First-principles data

| Crystal | Case | Theory | Remark | Segregation energy at the most stable site, relative to the most stable site in bulk Mo (negative = bound) [eV] |
|---|---|---|---|---|
| Cl-decorated Σ9 (114)[1-10] symmetric tilt grain boundary in bcc Mo | 1.19 solute atoms per nm² | RPBE | the same calculation in r2SCAN missed its lab check | -2.23 |